Computed values

At the r²SCAN level, NaPrNi2O6 (space group R32) (remark: 4f moments left out) shows a net magnetic moment μ of 0.00 μB/atom.
According to HSE, the aluminum vanadium oxide AlVO$_{4}$ (space group P-1) has a calculated direct band gap of 4.76 eV.
At the HSE level, PdSe$_{6}$Br$_{2}$ (space group P-1) shows a calculated band-gap energy of 1.49 eV.
At the r2SCAN+rVV10 level, TlRa$_{2}$N (space group Cmcm) shows a formation enthalpy of -0.40 eV/atom.
According to r²SCAN, the vanadium rhenium oxide VReO$_{6}$ (space group Pm) has a net magnetic moment μ of 0.00 μB/atom.
According to r2SCAN+rVV10, Cd$_{2}$Sr$_{2}$P$_{2}$Te (space group R-3m) has a calculated direct band gap of 1.15 eV.
At the r2SCAN, for the best-conducting or the mean polarisation level, the Sr-In compound Sr$_{3}$In$_{2}$ (space group I4/mmm) shows an energy ħω_pl of the lowest plasma resonance (highest-conductivity or mean polarisation) of 9.58 eV.
At the r²SCAN level, Nb$_{2}$CsHO$_{5}$ (space group P4$_{1}$2$_{1}$2) (NSP calculation) shows a calculated band-gap energy of 2.86 eV.
At the r²SCAN level, ordered Tl$_{4}$BSe$_{3}$Br$_{0.5}$Cl$_{0.5}$ (space group P1) shows an ion-clamped dielectric constant (r²SCAN) of 7.12.
At the HSE level, RuNa$_{2}$ONCl$_{5}$ (space group Pmn2$_{1}$) shows a calculated direct band gap of 3.48 eV.
According to r²SCAN, the Zr-Ni-Zn compound ZrNi$_{2}$Zn (space group P6$_{3}$/mmc) has a minimum over directions of the r2SCAN phonon-limited resistivity ρ at 300 K of 19.65 micro-ohm cm, a r2SCAN electrical resistivity anisotropy ratio (max/min) of 1.06, a phonon contribution to the resistivity at 77 K (Ziman formula, r2SCAN meta-GGA) of 3.16 micro-ohm cm, a r2SCAN phonon-limited TCR at 300 K of 0.362 % per K, a Drude momentum relaxation time at T = 300 K calculated with r²SCAN of 11.9 fs and a ħω_p (r²SCAN) of 4.50 eV.
At the r2SCAN+rVV10 level, Y$_{6}$B$_{7}$F$_{6}$ (space group C2/m) shows a crystal density of 4.76 g/cc, an energy above the convex hull of competing phases of 39 meV atom⁻¹, a cohesive energy (E$_{coh}$) of 6.21 eV/atom and a N(E$_{F}$) of 0.21 per eV per atom.
Experiment gives Hf2Si (I4/mcm) a density of 11.7 g/cm³ (C16, X-ray density). At the GGA-PBEsol level, Hf2Si (space group I4/mcm) shows a crystal density of 11.73 g/cc and a N(E$_{F}$) of 0.43 per eV per atom.
According to GGA-PBEsol, the Zr-Nb-Al compound Zr$_{2}$Nb$_{3}$Al (space group P6$_{3}$/mmc) has a cell volume per atom of 19.0 Å3/atom.
At the r²SCAN level, the lithium iron phosphide LiFe$_{2}$P$_{2}$ (space group I4/mmm) shows a largest site-resolved magnetic moment of 0.86 μB, a saturation magnetisation μ_0M_s of 0.31 T, an absolute spin polarisation at the Fermi level of 6 % and an energetic preference for ferromagnetism over the lowest-lying alternative ordering of 5 meV per magnetic atom.
According to HSE, CuAs2Cl (space group R3m) has a calculated band-gap energy of 1.24 eV.